First-principles data

With r2SCAN meta-GGA, we obtain for monoclinic LiLa3TiO7 [P2_1, No. 4] an elastic shear modulus of 65 GPa and a Young's modulus E of 159 GPa.